At the GGA-PBEsol level, NbZn2In in P4/mmm shows a lowest optical-branch frequency at the BZ center (negative for an imaginary mode) of 129.5 cm-1.
At the HSE level, ZnPbMgSe3 in P6_3mc (6 GPa) shows a theoretical energy gap of 1.51 eV.
At the MACE-MPA-0+D3(BJ) (machine-learned potential) level, SrRuTeO6 in P312 (-1.5% biaxial strain in the (0001) plane) shows an energy relative to the unstrained structure of 4.592 meV per atom and a mean in-plane stress (negative in compression) of -3.442 GPa.
At the r2SCAN-L level, IrFe2Mn3Si6 in C2/m shows a theoretical energy gap of 0.00 eV.
At the WC level, In3S4 in Fd-3m (+1% [001] uniaxial strain) shows an electronic density of states near the Fermi level (within about 0.4 eV) of 0.333 states/eV per atom.
According to LDA, ordered Cd0.6Zn0.4Te in I-4m2 has a compression modulus of 54 GPa.
At the GGA-PBEsol level, Al3MgEu in I-4m2 shows a c13 of 33.19 GPa, a c33 of 118.0 GPa, a c44 of 47.10 GPa, a largest on-site spin moment of 6.806 μB, a Poisson's ratio (Voigt–Reuss–Hill average) of 0.213 and a longitudinal sound velocity vl (polycrystalline) of 5.244 km/s.
At the r²SCAN level, Sr4As2ClBr in P1 shows an effective mass of electrons of 0.45 mₑ.
According to rMS-RPBEl, NbIr2Co in Ama2 (remark: doubtful: it includes the strain energy of another functional's geometry) has a formation energy of -0.48 eV/atom.
According to EAM (force field), TiAu4 in I4/m (-1% biaxial strain in the (001) plane) has a volume of 17.4 Å³/atom.
According to LDA, Ni2SSe2 in R-3m (3 GPa) has an electronic density of states near the Fermi level (within about 0.2 eV) of 0.627 states/eV per atom.
According to BEEF-vdW, ScV2O6 in C2/m (remark: doubtful: it includes the strain energy of another functional's geometry) has a formation energy of -2.72 eV/atom.
At the HSE level, YCuO3 in R-3c (remark: doubtful: it includes the strain energy of another functional's geometry) shows a formation energy of -1.87 eV/atom.
At the r²SCAN level, NdPd2Pb2 in I4/mmm (remark: not the ground state) shows a magnetic moment per atom of 0.75 μ_B/atom.
At the r²SCAN level, Ta3Co7FeAl in P3m1 shows a volume of 12.8 Å³/atom.
According to BEEF-vdW, PtTiTe4 in P-3m1 has an electronic density of states near the Fermi level (within about 0.4 eV) of 0.566 states/eV per atom.
According to GGA-PBEsol, In2Sb2B3N7 in Imm2 has an electronic density of states near the Fermi level (within about 0.4 eV) of 0.146 states/eV per atom.
According to GGA-PBEsol, K2Li3Br5 in C2/m has an effective mass of electrons of 0.35 mₑ.
According to MACE-MPA-0 (machine-learned potential), SnZnSe3 in R-3 has a lowest optical-branch frequency at the BZ center (negative for an imaginary mode) of 49.93 cm-1.
According to LDA, CrB3 in R-3m has an electronic density of states near the Fermi level (within about 0.2 eV) of 0.366 states/eV per atom.
At the optB88-vdW level, CsAgBr2 in P4/nmm shows a formation energy of -1.35 eV/atom.
According to r²SCAN, AlAgS2O8 in C2/m has an effective mass of electrons of 0.61 mₑ.
According to r²SCAN, Co7V3 in C2/m (-0.5% (100) biaxial strain) has a volume of 10.7 Å³/atom.
At the r²SCAN level, FeIrPdGa in F-43m shows a crystal density of 12.66 g/cm3, a nearest-neighbor distance averaged over all atoms of 2.624 Å, an a of 6.060 Å and an average Pd-site bond length (8 nearest neighbors) of 2.624 Å.
At the r²SCAN level, Ga2Fe5Cr in I4/mmm (remark: doubtful: it relaxed to a cell whose proportions differ from the given one's by over 8%) shows a lowest optical-branch frequency at the BZ center (negative for an imaginary mode) of 116.4 cm-1.
At the r²SCAN level, BiNiNb2 in P2_1/m ((010) plane strained biaxially by +1%, remaining dimensions unchanged) shows an electronic density of states near the Fermi level (within about 0.2 eV) of 0.826 states/eV per atom, an energy relative to the unstrained structure of 3.140 meV per atom and a mean in-plane stress (negative in compression) of 2.593 GPa.
At the SCAN level, ZnTa2 in Fmmm (+2% [010] uniaxial strain) shows an electronic density of states near the Fermi level (within about 0.2 eV) of 0.719 states/eV per atom and a mean magnitude of the group velocity on the Fermi surface of 4.728 10⁵ m/s.
At the GGA-PBEsol level, HgMgGe2P4 in I-4 (+1.2% [001] uniaxial strain) shows a volume of 22.1 Å³/atom.
At the r²SCAN level, RuW2Ta2 in I4/mmm shows a compression modulus of 278 GPa.
According to r²SCAN, Ga3Al2N3As2 in C2 (+3% (001) biaxial strain) has a volume of 15.2 Å³/atom.
At the rVV10 level, Hf2NbTe3SSe2 in Cm shows a lowest optical-branch frequency at the BZ center (negative for an imaginary mode) of 42.71 cm-1.
At the LAK level, Lu2TeS in R-3m (remark: doubtful: it includes the strain energy of another functional's geometry) shows a formation energy of -1.49 eV/atom.